the reaction Al(CH3)Br2* → Al(CH3)Br* + Br* on Mo(110) by harmonic transition-state theory on RPBE//rev-vdW-DF2 (remark: a bond is so stretched that an adsorbate may be little more than its pieces; no saddle, as the path falls straight to the products; a reactant or product has no intact minimum; further bonds break past the saddle) → log10 of the reverse reaction rate per site in s⁻¹ at unit coverages and 300 °C 5.4